Simulation summary

1. WMoS2Se2 (P-6m2): DFT (PBE) average electron effective mass 0.50 m_e
2. MgZnO2 (P3m1): PW91 average electron effective mass 0.26 m_e